GeF2 in P212121 (+4.5% uniaxial strain along [001]) was studied in HSE06@PBE, where its calculated band gap equals 5.2 eV.

Within DFT (PBEsol), CuHP2O6 in #155 is found to have a volume of 7 Å³/atom.

Within DFT (PBEsol), CrNbHfN3 in P3m1 (remark: not the ground state) is found to have a net moment of 0.0 μB/atom.

Within revPBE+D3(BJ), BiLi6CsO6 in #166 is found to have a hole mass (harmonic mean over directions) of 1.744 m_e.

GdNaO2 in #141 (+2% biaxial strain in the (001) plane) was studied in LDA+U, where its largest spin moment on one atom equals 6.862 μB.

LiCs2SbI6 in #225 (+0.75% biaxial strain in the (001) plane) was studied in DFT (r2SCAN), where its calculated band gap equals 2.0 eV.

Within DFT-LDA, NbTa2P3 in #26 (remark: doubtful: it includes the strain energy of another functional's geometry) is found to have an energy of formation of -0.6 eV/atom.

Pd5Ru2Ge2Si2 in #156 (on the lattice of Ru2Ni5Ge2Si2) was studied in DFT (PBEsol), where its mean distance to the nearest neighbour equals 2.368 Å and its mean distance from the Pd site to its first shell of neighbours equals 2.585 Å.

GaIn3Sb3As in #38 was studied in DFT (PBEsol), where its volume equals 31 Å³/atom.

Within DFT (PBE), Sc2AlGa3N6 in Cm (at 3 GPa) is found to have a lattice constant a of 9.536 Å, a lattice constant b of 4.395 Å, a lattice constant c of 6.075 Å, a density of 5.651 g/cm³, a mean distance to the nearest neighbour of 2.085 Å and a shortest distance from N to its first shell of neighbours of 2.038 Å.

Within Buckingham (force field), brookite (titanium(IV) oxide) (+1.6% biaxial strain in the (010) plane, other dimensions held) is found to have an energy relative to the unstrained cell of 6.926 meV/atom and a mean in-plane stress, positive in tension of 6.356 GPa.

Sr2NbTiO6 in I4/m was studied in SCAN, where its density of states within about 0.2 eV of the Fermi level equals 0.216 states/eV per atom.

Within DFT (PBE), an atomically thin sheet of indium(II) sulfide (-1.6% uniaxial strain in its plane, at right angles to a shortest lattice vector) (remark: doubtful) is found to have a hole mass (harmonic mean over directions) of 4.105 m_e.

Within Tersoff (force field), GeSi9 in #44 (+6.75% shear strain between [100] and [001]) is found to have an energy relative to the unstrained cell of 19.87 meV/atom and a shear stress of 4.626 GPa.

Within PET-OMat-S (machine-learned potential), Zr4Hf2CB5 in #156 (-3% uniaxial strain along [0001]) is found to have a volume of 14 Å³/atom.

ZnCoO2 in #166 (started as R-3m) was studied in DFT (PBE), where its density of states within about 0.2 eV of the Fermi level equals 0.643 states/eV per atom, its mean Fermi velocity equals 1.403 10⁵ m/s, its spin polarisation near the Fermi level equals -99.57 % and its largest spin moment on one atom equals 2.534 μB.